DFT results

Si4O5N2/Si(001), O atom (bonded to 2 Si at 1.64 Å with an angle of 166°; 2.2 Å from the defect's centre; 0.4 Å into the amorphous Si4O5N2 from the interface) at an N vacancy (charge 0; spin moment 1 μB; 0.4 Å into the amorphous Si4O5N2 from the interface) in a stack by HSE06 ΔSCF (remark: atoms' shifts narrowly missed their lab check; one small model of the interface; the mean of any spin-split line) -> core-level O 1s binding-energy shift (relative to the same atom without the defect) -0.06 eV
bare hexagonal La2O3(0001), surface O atom (bonded to 4 La; 0.8 Å below the adsorbate-free surface's top heavy atom) beside reacted HF (split into F (on La) and H (on O)), coverage 0.83 per nm² by HSE06 ΔSCF on r2SCAN+rVV10 geometries (remark: its lab check passed, but had no case like this; the substrate's O line converged slowly; other products may be lower; a little less sure, as it converged slowly) -> core-level O 1s binding-energy shift (relative to the substrate's own line) -0.02 eV